compound & symmetry & system & theory & result \\
\hline
Pd2Pt2Al & C2/m, No. 12 & fixed Ni2Pt2Al cell & LDA (VWN) & density of states within about 0.2 eV of the Fermi energy 0.736 states/eV per atom \\
Hf3TaP4 & P3m1, No. 156 & - & LDA & density of states within about 0.2 eV of the Fermi energy 0.321 states/eV per atom \\
Pd3Cu & Pm-3m & - & r²SCAN & density of states within about 0.2 eV of the Fermi energy 0.946 states/eV per atom; directionally averaged bare plasma frequency 6.885 eV; bulk resistivity × MFP, directional mean 6.159 10⁻¹⁶ Ω m² \\
HfPt2Si2 & I4/mmm, No. 139 & fixed HfNi2Si2 cell & HSE06 & density of states within about 0.2 eV of the Fermi energy 0.388 states/eV per atom \\
TaW2MoN4 & Pmm2, No. 25 & - & rev-vdW-DF2 & density of states within about 0.2 eV of the Fermi energy 0.433 states/eV per atom \\
Cr2GaC & C2/m, No. 12 & - & r²SCAN & density of states within about 0.2 eV of the Fermi energy 0.642 states/eV per atom; average Fermi velocity 2.756 10⁵ m/s; near-E_F spin polarization 48.68 %; largest atomic spin magnetic moment 2.045 μ_B \\
Ca2Rh & Fm-3m, No. 225 & - & WC & density of states within about 0.2 eV of the Fermi energy 0.788 states/eV per atom; average Fermi velocity 3.910 10⁵ m/s \\
Y3Ru2Au & P4/mmm, No. 123 & uniaxial strain ∥ [100]: -1.5% & GGA-PBEsol & density of states within about 0.2 eV of the Fermi energy 0.458 states/eV per atom; strain-induced change in total energy 1.891 meV atom⁻¹; uniaxial stress σ (positive in tension) -2.199 GPa \\
YAuAgAl & F-43m, No. 216 & - & WC & density of states within about 0.2 eV of the Fermi energy 0.381 states/eV per atom; average Fermi velocity 6.908 10⁵ m/s \\
V6SiAs & Pm-3 & - & BLYP & density of states within about 0.2 eV of the Fermi energy 1.292 states/eV per atom \\
HfPb2 & P4/nmm, No. 129 & fixed HfSb2 cell & revTPSS & density of states within about 0.2 eV of the Fermi energy 0.625 states/eV per atom \\
Zr3S5Te & P3m1, No. 156 & uniaxial strain ∥ [11-20]: +1.5% & HSE06+D3(BJ) & density of states within about 0.2 eV of the Fermi energy 0.150 states/eV per atom; strain-induced change in total energy 1.928 meV atom⁻¹; uniaxial stress σ (positive in tension) 1.837 GPa \\
BaAg4As2 & R-3m & - & r²SCAN & density of states within about 0.2 eV of the Fermi energy 0.085 states/eV per atom \\
Fe2CoGe & P4/mmm, No. 123 & +1% (100) biaxial strain & GGA-PBEsol & density of states within about 0.2 eV of the Fermi energy 0.853 states/eV per atom; average Fermi velocity 1.906 10⁵ m/s; near-E_F spin polarization -58.21 %; largest atomic spin magnetic moment 2.310 μ_B; strain-induced change in total energy 0.529 meV atom⁻¹; mean in-plane stress (negative in compression) 0.808 GPa \\
Mo2SnS6 & P-3m1, No. 164 & - & r2SCAN+rVV10 & density of states within about 0.2 eV of the Fermi energy 0.268 states/eV per atom \\
IrAg3 & Cmmm, No. 65 & fixed IrRh3 cell & GGA-PBEsol & density of states within about 0.2 eV of the Fermi energy 0.570 states/eV per atom; average Fermi velocity 5.040 10⁵ m/s; directionally averaged bare plasma frequency 6.581 eV; bulk resistivity × MFP, directional mean 7.881 10⁻¹⁶ Ω m² \\